compound & symmetry & theory & remark & highest zone-center phonon frequency [cm⁻¹] \\
\hline
Ga2Se2Te & I41md & r²SCAN & without LO-TO splitting & 285 \\